formula; symmetry; system; functional; result; experimental value
L10 AuCu; P4/mmm; biaxial ε∥ = -4.5%, (100) plane; DFT (LDA); "average DOS within approximately ±0.2 eV of the Fermi level 0.264 states/eV per atom; mean Fermi speed 11.64 10⁵ m/s"; -
hcp aluminum; -; shear strain of +1.8% between the [0001] and [11-20] directions; BEEF-vdW; "average DOS within approximately ±0.2 eV of the Fermi level 0.423 states/eV per atom; mean Fermi speed 14.48 10⁵ m/s"; -
HfZrGeSe6; P3m1; -; DFT-PBEsol; average DOS within approximately ±0.2 eV of the Fermi level 0.370 states/eV per atom; -
A15 Fe; Pm-3n; -; rSCAN; "average DOS within approximately ±0.2 eV of the Fermi level 0.761 states/eV per atom; spin polarisation near the Fermi level -69.71 %; max. atomic spin moment ms 2.767 μB"; Fe (γ (fcc)): ordered moment = 0.7 μB (for Fe, precipitates in fcc copper, 1.5-4.6 K, neutron diffraction)
rutile vanadium dioxide; -; under uniaxial strain of -2.25% in the [110] direction; MN15-L; "average DOS within approximately ±0.2 eV of the Fermi level 0.422 states/eV per atom; spin polarisation near the Fermi level 100 %; max. atomic spin moment ms 1.269 μB"; -
Ti6NiAl; Pm-3; biaxial ε∥ = +0.5%, (001) plane; r²SCAN+rVV10; "average DOS within approximately ±0.2 eV of the Fermi level 1.255 states/eV per atom; total energy per atom referenced to zero strain 0.468 meV per atom; mean in-plane stress (negative in compression) 1.072 GPa"; -
Lu5Se4O; I4/mmm; -; SOGGA11; average DOS within approximately ±0.2 eV of the Fermi level 0.465 states/eV per atom; -
C15 LaNi2; Fd-3m; -; r²SCAN+rVV10; average DOS within approximately ±0.2 eV of the Fermi level 0.563 states/eV per atom; -
Sc6ZnSe2; P-62m; -; DFT-PBEsol; average DOS within approximately ±0.2 eV of the Fermi level 1.294 states/eV per atom; -
RuPd2Si4; R-3m; constrained to the RuNi2Si4 lattice; DFT-PBEsol; average DOS within approximately ±0.2 eV of the Fermi level 0.336 states/eV per atom; -
AgCuAu3Sn3; P3m1; biaxial ε∥ = -1.5%, (10-10) plane; vdW-DF2; average DOS within approximately ±0.2 eV of the Fermi level 0.375 states/eV per atom; -
RePd2Co; I4/mmm; -; DFT-PBEsol; "average DOS within approximately ±0.2 eV of the Fermi level 0.972 states/eV per atom; mean Fermi speed 3.341 10⁵ m/s; G_VRH 125.5 GPa; aggregate Young's modulus Y (VRH) 327.9 GPa; stiffness matrix element C11 374.3 GPa; stiffness matrix element C12 260.0 GPa"; -